Simulation summary

With HSE06, we obtain for a nearest-neighbor Ca_Al–Zr_Al pair in wurtzite aluminium nitride (charge -1, spin 1/2, about Cs symmetry, nucleus: Al with 4 N at 1.84 to 1.90 Å, 3.21 Å from the atom with the most spin, mean of 2 alike) (remark: the isotropic part lacks core polarization) an a_iso(²⁷Al) of 35.5 MHz and a ²⁷Al anisotropic hyperfine constant b (A∥ = a + 2b) of 1.96 MHz.
With r²SCAN on HSE06 geometries, we obtain for a nearest-neighbor Ga_Al–V_O pair in theta-aluminum(III) oxide (charge -1, spin 1/2, on the Al site with 4 O at a mean 1.77 Å and the O site with 3 Al at a mean 1.79 Å, about C1 symmetry, nucleus: Al with 5 O at 1.89 to 2.05 Å, with the most spin) (remark: the isotropic part lacks core polarization) an a_iso(²⁷Al) of 653 MHz and a ²⁷Al anisotropic hyperfine constant b (A∥ = a + 2b) of 23.0 MHz.